Au3CuSn4 (C2/m)
functional: MACE-MPA-0 (machine-learned potential)
polycrystalline shear modulus in the Voigt-Reuss-Hill approximation: 17.32 GPa
Young's modulus E in the Hill approximation: 48.15 GPa
ν (Hill average): 0.390
polycrystalline longitudinal sound velocity: 3.050 km/s
polycrystalline transverse sound velocity: 1.297 km/s
θ_D from the mean sound velocity: 154.0 K